First-principles data

1. crystalline Ta3TiN4 on amorphous HfO2 with 7 O/nm² between them: r2SCAN (remark: a learned potential made the glass) work function Φ of the detached electrode 6.588 eV
2. orthorhombic ZrO$_2$(100) covered by orthorhombic Si$_2$N$_2$O(110): r2SCAN+rVV10 with HSE06 band edges VBO (Si$_2$N$_2$O − ZrO$_2$) 1.38 eV, CBO (Si$_2$N$_2$O − ZrO$_2$) 2.53 eV
3. orthorhombic PtGe$_2$(101)/cubic YNiSb(100): r2SCAN+rVV10 closest atomic contact across the interface 2.39 Å, interfacial dipole shift 0.90 eV
4. Si(100)/PtSi interface, with Ti segregation: r2SCAN with HSE06 band edges (remark: this method failed its lab check) electron barrier height 0.54 eV, hole barrier height 0.58 eV
5. F-43m CdTe(110) on P-4m2 HgCdTe2(100) [zincblende (110)], fit 2: r2SCAN+rVV10 with HSE06 band edges (remark: not checked against measurements) VBO (CdTe − HgCdTe$_2$) -0.23 eV, CBO (CdTe − HgCdTe$_2$) 0.62 eV
6. Zn(0001)/YOF(0001): r2SCAN+rVV10 interfacial distance 2.74 Å
7. GaAs$_{0.625}$Sb$_{0.375}$/In$_{0.75}$Al$_{0.25}$P heterostructure grown on GaAs(001): HSE06 + SOC CBO (In$_{0.75}$Al$_{0.25}$P − GaAs$_{0.625}$Sb$_{0.375}$) 0.086 eV, VBO (GaAs$_{0.625}$Sb$_{0.375}$ − In$_{0.75}$Al$_{0.25}$P) 1.057 eV, calculated band gap E$_g$ of GaAs$_{0.625}$Sb$_{0.375}$ 0.859 eV, calculated band gap E$_g$ of In$_{0.75}$Al$_{0.25}$P 2.002 eV
8. tetragonal W$_5$Si$_3$(110)/trigonal SiTe$_2$(10$\bar{1}$0): r2SCAN+rVV10 work of separation per unit area 2.49 J m-2, closest atomic contact across the interface 2.49 Å, contact potential V$_c$ 0.29 eV
9. TiSi$_2$(010) (Cmcm)/tetragonal Zr$_3$GeO$_8$(001): r2SCAN+rVV10 (remark: this method failed a lab check: work of separation) work of separation per unit area 2.41 J m-2
10. tetragonal HfGeO$_4$(001)/tetragonal BaS$_3$(001): r2SCAN+rVV10 work of separation per unit area 0.51 J m-2, closest atomic contact across the interface 2.59 Å, interfacial dipole shift 0.02 eV
11. P-3m1 La2O3(0001) on I-42d ZnCN2(110): r2SCAN+rVV10 work of separation per unit area 0.80 J m-2, closest atomic contact across the interface 1.95 Å, interfacial dipole shift -0.73 eV
12. tetragonal CoPt(001)/tetragonal Cu$_2$CdSiTe$_4$(001): r2SCAN+rVV10 with HSE06 band edges (remark: this method failed a lab check: a barrier's change between two metals on one substrate) electron barrier height 0.81 eV, hole barrier height 0.33 eV
13. F-43m BeTe(110) on P-4m2 AlGaAs2(112) [zincblende (110)], fit 4: HSE06 (remark: this method missed its lab check) VBO (BeTe − AlGaAs$_2$) -0.01 eV, CBO (BeTe − AlGaAs$_2$) 0.60 eV
14. Ge channel with a ZrO$_{1.45}$N$_{0.36}$ dielectric: r2SCAN (remark: a learned potential made the glass; this method failed its lab check) dielectric film density 5.311 g cm⁻³, electronic dielectric constant of the gate insulator 5.245
15. Sr(001)/HfC(110): r2SCAN+rVV10 interfacial distance 2.04 Å
16. cubic ZnSe$_2$(110) covered by cubic C(110): r2SCAN+rVV10 with HSE06 band edges VBO (C − ZnSe$_2$) -1.13 eV, CBO (C − ZnSe$_2$) 2.52 eV
17. Ba(110) on TiAl-ended Ti3AlN(001) (antiperovskite structure): r2SCAN+rVV10 interface separation energy 1.34 J m-2, interfacial work of adhesion (bounded above by 2γ of the metal) 0.80 J m-2, contact angle (CA) 0 deg, interfacial distance 2.99 Å
18. Al_Si at the C54-TiSi$_2$(311)/Si(111) interface, incorporated dose: 0.43x10^14 at/cm2: r2SCAN (remark: the contact is strongly strained; the reference site may not be converged; an idealized interface; this method failed its lab check) interfacial segregation energy (Si bulk reference) -1.31 eV, segregation energy from bulk C54-TiSi$_2$ -0.56 eV
19. Ru(0001)/Ta$_2$O$_5$(111): r2SCAN+rVV10 with HSE06 band edges electron barrier height 1.09 eV
20. 2D heterostructure WTeS/WSe$_2$: r2SCAN+rVV10 with HSE06 band edges (remark: this method failed a lab check: barrier for holes) VBO (WSe$_2$ − WTeS) 0.768 eV
21. NiGa on InP(001): r2SCAN areal energy density of the interface 0.80 J m-2
22. F-43m ZnSe(110) on P-4m2 AlGaAs2(112) [zincblende (110)], fit 2: HSE06 (remark: not checked against measurements) VBO (ZnSe − AlGaAs$_2$) -0.76 eV, CBO (ZnSe − AlGaAs$_2$) -0.18 eV
23. tetragonal CuInTe$_2$(110) covered by cubic ZnTe(110): HSE06 (remark: this method missed its lab check) CBO (ZnTe − CuInTe$_2$) 0.78 eV
24. trigonal La$_2$O$_3$(01$\bar{1}$1)/tetragonal WO$_3$(001): r2SCAN+rVV10 work of separation per unit area 0.38 J m-2, closest atomic contact across the interface 2.47 Å, interfacial dipole shift -1.51 eV
25. Bi(0001)/VN(001): r2SCAN+rVV10 interfacial distance 2.82 Å
26. WTeSe on PdS2: HSE06 with r2SCAN's spin-orbit shift calculated band gap E$_g$ of PdS$_2$ 2.214 eV, calculated band gap E$_g$ of WTeSe 1.493 eV
27. tetragonal HgI$_2$(001) covered by rhombohedral BaSiF$_6$(10$\bar{1}$0): r2SCAN+rVV10 with HSE06 band edges VBO (BaSiF$_6$ − HgI$_2$) -4.16 eV, CBO (BaSiF$_6$ − HgI$_2$) 4.39 eV
28. P63/mmc Ti2AlC(0001) on I-42m Cu2WS4(001): r2SCAN+rVV10 closest atomic contact across the interface 2.35 Å, interfacial dipole shift 0.13 eV
29. Fm-3m Co2FeSi(111) on P63/mmc BN(0001): r2SCAN+rVV10 (remark: this method failed a lab check: work of separation) work of separation per unit area 0.39 J m-2
30. GaN channel with a Ta$_{0.7}$La$_{0.3}$O$_{2.2}$ dielectric: r2SCAN with hybrid band edges (remark: a learned potential made the glass) VBO (GaN − Ta$_{0.7}$La$_{0.3}$O$_{2.2}$) 0.978 eV
31. Cmcm ZrSi(001) on F-43m GaN(110): r2SCAN+rVV10 with HSE06 band edges (remark: this method failed a lab check: a barrier's change between two metals on one substrate) electron barrier height 0.96 eV, hole barrier height 2.05 eV
32. GaS on phosphorene: r2SCAN+rVV10 with HSE06 band edges CBO (GaS − phosphorene) 0.319 eV